compound	symmetry	method	result
Ba1 O3 Sr2	P-3m1	SevenNet-l3i5 (machine-learned potential)	bulk modulus B 78 GPa
Ga4Al2P3N3	Pm	PET-OMat-S (machine-learned potential)	polycrystalline shear modulus in the Voigt-Reuss-Hill approximation 58.41 GPa; Young's modulus (Voigt–Reuss–Hill average) 147.3 GPa; νH 0.261; Vickers hardness (empirical model) 8.820 GPa; polycrystalline longitudinal sound velocity 6.612 km s⁻¹; transverse sound velocity vt of the polycrystalline aggregate 3.759 km s⁻¹